The (11-20) surface of BaSrNCl in #160 (15.7 Å film) was studied in optB88-vdW (remark: doubtful: it includes the strain energy of another functional's geometry), where its surface energy equals 0.76 J/m2.
Within r2SCAN, the Ga_{C} defect in 3R beta-CuCNS in #160 (1 in 8) is found to have a substitution energy of 1.70 eV.